First-principles data

Calculations on Mg_{C}-Be_{C} in diamond (C) (charge 0, spin 1, about C3v symmetry, nucleus: C with 4 C at 1.54 to 1.55 Å, 2.52 Å from the atom with the most spin, mean of 3 alike) with r2SCAN on HSE06 geometries (remark: in a test radical the isotropic part was over 25% off the all-electron value) yield a carbon-13 contact hyperfine coupling of 3.35 MHz and a dipolar ¹³C hyperfine coupling constant T (A∥ = a_iso + 2T) of -0.62 MHz.
With PBEsol on HSE06 geometries, we obtain for the Rhᵢ defect in 4H-SiC (4H polytype, charge +2, spin 1/2, about Cs symmetry, nucleus: C with 4 Si at 1.91 to 2.01 Å and 1 Rh at 2.20 Å, 2.2 Å from the atom with the most spin, mean of 2 alike) a carbon-13 contact hyperfine coupling of 6.88 MHz, a dipolar ¹³C hyperfine coupling constant T (A∥ = a_iso + 2T) of 2.09 MHz and a Voronoi spin population of the atom of 0.016 electrons.